Computed values

compound, space group, case, functional, remark, result
hexagonal lanthanum oxide, P-3m1, "diffusion of lanthanum-site tin via lanthanum vacancies, path: the lowest for long-range travel within one plane, charge -2", DFT-r2SCAN, a rival form or path lies close; depends on the cell's size; it may have changed its form; not checked against measurements, migration barrier at +2% biaxial strain in the (001) plane 1.267 eV
α-gallium nitride, -, "diffusion of nitrogen-site oxygen via nitrogen vacancies, path: the lowest for long-range travel within one plane, charge +2", DFT-r2SCAN, the pair may not be bound; a rival form or path lies close; it may have changed its form; not checked against measurements, migration barrier at +2% biaxial strain in the (001) plane 3.737 eV
hafnium oxide, Pca21, "diffusion of interstitial carbon, path: the lowest for long-range travel along one line, charge -2", DFT-r2SCAN, a rival form or path lies close; it may have changed its form; not checked against measurements, migration barrier at +2% biaxial strain in the (001) plane 0.809 eV
hcp titanium, -, "diffusion of interstitial oxygen, path: the lowest for long-range travel", DFT-PBEsol, it may have changed its form; this method missed its lab check, migration barrier at +2% biaxial strain in the (001) plane 2.022 eV; migration barrier at +1% strain under uniaxial stress along [100] in the most favourable orientation 2.101 eV